Computed values

| Formula | Space group | Case | Theory | Remark | Result |
|---|---|---|---|---|---|
| zinc-blende SiGe | F-43m | B on Si's site next to a vacancy of Si, an ordered alloy, charge -1, spin 1, about Cs symmetry, nucleus: Si with 4 Ge at 2.40 to 2.42 Å, 2.42 Å from the atom with the most spin, mean of 2 alike | PBEsol on HSE06 geometries | the isotropic part lacks core polarization | isotropic ²⁹Si hyperfine coupling a -11.5 MHz; axial ²⁹Si hyperfine coupling b (A∥ = a + 2b) -2.71 MHz |
| the reaction CH3CH2CH2CH2* → CH3CH2CH2CH* + H* on Si-terminated C54-TiSi2(111) | - | - | optB88-vdW//rev-vdW-DF2 | not checked against measurements | reaction energy (each species adsorbed separately) 0.35 eV |
| amorphous InGaZnO_x (In/Ga/Zn molar ratio 5/1/3) | - | In atom (bonded to 6 O; to 5 O without the defect; 2.45 Å from the defect) at interstitial H (charge -1; as a hydroxyl; nearest metals Ga at 2.4 Å, In at 2.4 Å, In at 2.7 Å, Ga at 2.9 Å and In at 2.9 Å) | LAK on r2SCAN geometries | such values missed their lab check, which had only other elements; a learned potential made the glass; the structure isn't a minimum in HSE06; metals trap two of the electrons, and in HSE06 such forms are almost never as stable as charge +1; includes a lasting rearrangement of the glass | quadrupole coupling C_Q of ¹¹⁵In -127 MHz |
| wurtzite AlN with Sc on 25% of the cation sites, with the dopants filling whole columns along c | - | stress-free, Al36Sc12N48 cell | r2SCAN+rVV10 | - | lattice constant a 3.220 Å; lattice constant c 4.999 Å |
| amorphous InGaZnO4 (cooled at 3 K/ps) | - | Ga atom (bonded to 4 O; 3.43 Å from the defect) at an O vacancy holding one H (charge +1; as H on metal; the missing O was bonded to 2 In and 1 Ga; nearest metals Ga at 1.8 Å, In at 2.0 Å, In at 2.4 Å, Zn at 3.2 Å and Zn at 3.3 Å) | r²SCAN | such values missed their lab check; a learned potential made the glass; the sign means little, as η is near 1 | quadrupole coupling C_Q of ⁷¹Ga 16.7 MHz; field-gradient asymmetry η 0.91 |
| HCN adsorption on Si-terminated MnP-type RhSi(011), axes ordered b < a < c | - | - | rev-vdW-DF2 | this method missed its lab check on binding energies | harmonic free energy of adsorption at 10 Pa (200 °C) 0.18 eV; harmonic free energy of adsorption at 10 Pa (300 °C) 0.43 eV; harmonic free energy of adsorption at 10 Pa (400 °C) 0.68 eV |
| amorphous In-Ga-Zn oxide (In:Ga:Zn = 2:1:1) | - | O atom (bonded to 1 In, 1 Ga and 1 Zn; 3.58 Å from the defect) at an O vacancy (charge 0; the missing O was bonded to 2 In and 2 Zn; nearest metals Zn at 1.6 Å, Zn at 1.9 Å, In at 2.1 Å, In at 2.5 Å and Ga at 3.4 Å) | r²SCAN | not checked against measurements; a learned potential made the glass; with the core hole its sign may differ | initial-state O 1s binding-energy shift (relative to its element's mean in the defect-free film) -0.20 eV; initial-state O 1s binding-energy shift (relative to the same atom without the defect) -0.07 eV |
| hydrogen interstitial (H_i) in a-In-Ga-Zn-O with In:Ga:Zn = 1:4:1 | - | 174-atom sample no. 5, Fermi level at the conduction band minimum, against ½H2 | HSE06 | a learned potential made the glass; the activation energy is too high, to judge by measurements | lowest formation energy plus long-range migration barrier (charge +1) 0.63 eV |
| one Ag atom on a perfect, vacancy-free 1T-ZrS2 ML sheet (freestanding) | - | - | rev-vdW-DF2 on r2SCAN+rVV10 geometries | the same calculation in r2SCAN+rVV10 missed its lab check; may not be converged | energy relative to the free atom (at the transition state for passing through) 1.19 eV |
| Sn-adatom defect on free-standing monolayer SnS in the puckered phase | - | - | rev-vdW-DF2 | not checked against measurements | binding energy of the free neutral atom to the sheet (positive if bound) 1.72 eV |
| gaseous RhH(PF3) | - | name: hydrido(trifluorophosphine)rhodium | ωB97M-V without VV10//ωB97X-D3(BJ) | not checked against measurements | mean static electronic polarizability 8.67 Å³ |
| clean (111) facet of Cu | - | dichlorobis(cyclopentadienyl)hafnium adsorbed, 0.88 nm² cell | r2SCAN+rVV10 | - | molecular adsorption energy (negative if bound) -1.00 eV |
| cubic cobalt monosilicide (CoSi) | #198 | free-standing [110] nanowire (d = 1 nm), 46 atoms per repeat, as Co23Si23 | PBEsol on rescaled r2SCAN geometries | not checked against measurements | excess energy over the bulk crystal (0 K) 0.708 eV/atom; excess energy per nominal surface area (0 K) 2.68 J/m² |
| amorphous WO3 with 4.1 OH per nm² (a model of tungsten's native oxide) | - | reaction MoCl5 → MoCl4* + Cl* at a full inhibitor layer of (dimethylamino)trimethylsilane (bound by SiMe3(NMe2) + H* → SiC3H9* + C2H7N; 2.7 per nm²), less one molecule per cell,, 1.46 nm² cell | rev-vdW-DF2//r2SCAN+rVV10 | not checked against measurements; one patch of a glass that a learned potential made | reaction energy (from the separated reactants to the adsorbed products) -0.75 eV |
| amorphous InGaZnO_x (In/Ga/Zn molar ratio 2/1/3) | - | O atom (bonded to 2 In and 1 Zn; to 3 In and 1 Zn without the defect; 3.04 Å from the defect) at an O vacancy holding one H (charge +1; as H on metal; the missing O was bonded to 1 In and 2 Zn; nearest metals Zn at 2.0 Å, Zn at 2.2 Å, In at 2.5 Å, Zn at 3.0 Å and In at 3.1 Å) | r²SCAN | such values missed their lab check; a learned potential made the glass | quadrupole coupling C_Q of ¹⁷O 5.55 MHz; field-gradient asymmetry η 0.07 |
| Σ57 (445)[1-10] symmetric tilt grain boundary in CsCl-type NiAl | - | - | LAK + Landauer transport | the same calculation in r2SCAN missed its lab check on pure metals' clean boundaries | specific resistance 0.689 fΩ m²; mean electron reflection probability 42.5 %; Landauer conductance per area 0.6176 ×10¹⁵ S/m² |